Fe8Ir [I4/mmm] by DFT-PBEsol -> vt (polycrystal) 3.111 km s⁻¹, Debye temperature from elastic wave velocities 458.9 K
CaTaGe [P4/nmm], neutral C interstitial, 24-atom cell by optB88-vdW -> DOS within ~0.4 eV of EF 0.300 states/eV per atom
Hf4MoGe3 [I4/mcm], (100) surface, 10.4 Å film by DFT (r2SCAN) -> E_surf 2.14 J m⁻²
Mn2CoIrNi5 [Cm] by TM (remark: doubtful: it includes the strain energy of another functional's geometry) -> formation enthalpy -0.03 eV/atom
Mn3Rh, (111) film, about 8 Å thick, with Fe for the outermost Mn by optPBE-vdW (remark: doubtful) -> magnetic moment 0.23 μB per atom
Ta2Co6B [No. 225], point defect N_B, 1 out of 4 by TM -> DOS within ~0.4 eV of EF 0.569 states/eV per atom, spin polarization near the Fermi level -10.28 %, total magnetization of the cell 1.73 μ_B, largest atomic spin magnetic moment 0.126 μ_B
ordered Ge0.625Si0.375 [No. 115], point defect In_Ge (site 3 of 3), 1 out of 20 by OFR2 (remark: doubtful: it includes the strain energy of another functional's geometry) -> energy of substitution 0.73 eV
Ba8Sb5Te [No. 82], point defect V_Ba^0 (site 2 of 2), 28-atom supercell by HSEsol -> DOS within ~0.4 eV of EF 0.684 states/eV per atom
SrNiAl2 [No. 166] by MACE-MPA-0 (machine-learned potential) -> elastic constant C44 21.56 GPa, Poisson's ratio (Voigt–Reuss–Hill average) 0.268, longitudinal wave velocity of the polycrystalline aggregate 5.331 km s⁻¹, vt (polycrystal) 3.003 km s⁻¹, Debye temperature from elastic wave velocities 352.2 K
ZrTe [P4/nmm], sheet, 1 layer by rVV10 -> formation enthalpy -0.67 eV/atom
SrAgBi [No. 216] by DFT (LDA) (remark: doubtful: it includes the strain energy of another functional's geometry) -> formation enthalpy -0.58 eV/atom
YScCSe [P-3m1], Ge substituting for C (next to 6 Sc), 1 in 8 by DFT (r2SCAN) -> unit-cell parameter a 3.697 Å, cell parameter along the c axis 12.84 Å, ⟨d⟩ from the doped site to its 6 NNs 2.609 Å, relative change in mean atomic volume 3.356 %
Zn15CdS10Te6 [No. 156], intermediate pair by DFT (LDA) -> theoretical E_LUMO − E_HOMO 0.031 eV
CsSiP2O7F [No. 4], point defect Sn_P (site 2 of 2), 1 out of 8 by r2SCAN+D3(BJ) -> energy of substitution 6.65 eV
TiSn4S10 [No. 164], point defect Al_Sn (site 2 of 2), 1 out of 16 by r2SCAN+D3(BJ) -> unit-cell parameter a 3.604 Å, cell parameter along the c axis 29.39 Å, ⟨d⟩ from the doped site to its 6 NNs 2.451 Å, relative change in mean atomic volume -1.100 %
(100) CoNbGe2 surface [No. 129], 9.2 Å slab by hybrid DFT (HSE06) -> work function Φ 4.46 eV